Simulation summary

When wurtzite AlN with Zn on 8.33% of the cation sites and Ti on 8.33% of the cation sites ((0001) film at +3% biaxial strain, one quasi-random Al40Zn4Ti4N48 cell) is calculated with r2SCAN (remark: not checked against measurements), the open-circuit LA velocity along c, vL^D is 9.31 km s⁻¹.
When the reaction Zr(NMe2)4 → Zr(NMe2)3* + NMe2* (Zr(NMe2)4 = tetrakis(dimethylamido)zirconium) at a full inhibitor layer of butanethiol (bound by BuSH → C4H9S* + ½ H2; 6.1 per nm²), less one molecule per cell, on bare Cu(111) surface (1.48 nm² cell) is calculated with rev-vdW-DF2//r2SCAN+rVV10 (remark: not checked against measurements; a product has no bond to the surface, and might desorb; a surface atom is drawn up, over an unknown barrier), the ΔE_rxn (separated reactants → adsorbed products) is 2.13 eV.
When bis(cyclopentadienyl)dimethylhafnium adsorbed on a full inhibitor layer of trimethoxy(propyl)silane (bound by Si(nPr)(OMe)3 + H* → SiC5H13O2* + CH4O; 2.8 per nm²) on amorphous SiO2 with 4.1 OH per nm² (1.45 nm² cell) is calculated with transition-state theory on optB88-vdW//r2SCAN+rVV10 (remark: not checked against measurements; one patch of a glass that a learned potential made; the slab has a lower form; with estimated vibrations), the log10 of the rate coefficient for molecular desorption in s⁻¹ at 150 °C is 9.3, the log10 of the rate coefficient for molecular desorption in s⁻¹ at 250 °C is 10.9 and the log10 of the rate coefficient for molecular desorption in s⁻¹ at 350 °C is 12.0.
We ran DD-PBE0 on the F_O defect in melt-quenched amorphous InGaZnO4 (quench rate: 3 K/ps) (at an O site originally bonded to Ga at 1.82 Å, Zn at 1.91 Å, In at 2.07 Å, Fermi level at the conduction band minimum, against ½F2 and ½O2) (remark: a learned potential made the glass; not checked against measurements; one site in one model; the ion has left its site, so it's more like an interstitial near a neutral vacancy; includes a lasting rearrangement of the glass) and found that its E_form, charge state -1 is 0.38 eV.
We ran rev-vdW-DF2//r2SCAN+rVV10 on the reaction SiCl3* + H* → SiCl2* + HCl(g) (elimination from an adsorbed fragment; the group's Cl leaves with the other site's H, and its Si atom bonds to that site) at the two atoms of one dimer (Si-SiCl3 and Si-H) on otherwise H-covered Si(001)-2×1 (2.36 nm² cell) (remark: not checked against measurements) and found that its ΔE to the non-interacting products (reaction energy) is 2.23 eV, its pre-desorption reaction energy (to adsorbed products) is 2.00 eV and its E_des of the gaseous product is 0.23 eV.
We ran transition-state theory on r2SCAN+rVV10 on the reaction C3H9OSi* + H* → C3H10OSi at a full inhibitor layer of (diethylamino)trimethylsilane (bound by SiMe3(NEt2) + H* → SiC3H9* + C4H11N; 2.5 per nm²) on amorphous HfO2 film surface with an areal OH density of 6.7/nm² (1.19 nm² cell) (remark: this method missed its lab check on layers' densities and losses; one patch of a glass that a learned potential made) and found that its log10 k in s⁻¹ for the product desorption step at 250 °C is 10.3.
We ran PBEsol on charge-compensated Mg-doped tetragonal ZrO2 (P42/nmc) with Mg on 6.25% of cation sites and vacancies on 3.12% of O sites (clamped to the polar phase's (111) plane at +2% biaxial strain, in its own lowest orientation, one quasi-random Zr30Mg2O62 cell) (remark: the same calculation in r2SCAN+rVV10 missed its lab check; the tetragonal cell is distorted, and is tetragonal only on average) and found that its mean strain-clamped static permittivity, electronic plus ionic is 32.0, its static εzz at fixed strain, z along the film normal and the fourfold axis at about 55° to z is 26.5, its smallest eigenvalue of the static εr tensor at zero strain change is 22.4, its median principal value of the static relative permittivity tensor, constant strain is 33.0 and its largest eigenvalue of the static dielectric tensor at fixed strain is 40.5.
We ran r2SCAN ΔSCF on r2SCAN+rVV10 geometries on a surface Ta atom (bonded to 5 N, and to O of the adsorbate; 0.3 Å below the adsorbate-free surface's top heavy atom; one of 2 alike) beside intact adsorbed MoO2Cl2 on bare cubic TaN(100), distorted (coverage 0.65 per nm²) (remark: its lab check passed, but had no case like this; the thin slab distorts; the surface is metastable, as it has a lower form; the slab is probably too thin, so it may be 0.4 eV off) and found that its XPS chemical shift of Ta 4f7/2 from the substrate component is 0.27 eV, its initial-state part of BE(Ta 4f7/2) − BE(substrate Ta 4f7/2) is -0.23 eV and its final-state relaxation term in BE(Ta 4f7/2) − BE(substrate Ta 4f7/2) is 0.50 eV.